| formula | symmetry | system | theory | computed band gap E$_g$ [eV] | expt. |
|---|---|---|---|---|---|
| K$_2$HfCl$_2$I$_4$ | C2/m | under uniaxial strain of +1.2% in the [001] direction | evGW@r2SCAN | 5.06 | - |
| YScGa$_2$O$_4$Se$_2$ | I4mm | - | r2SCAN | 1.37 | - |
| AlCu | Cm | - | HSE12s+SOC | 0.00 | AlCu (C2/m): band gap 0 eV (metallic, no gap) |
| VMnAl$_2$ | F$\bar{4}$3m | -3% [110] uniaxial strain, lateral dimensions fixed | HSE06 | 0.26 | - |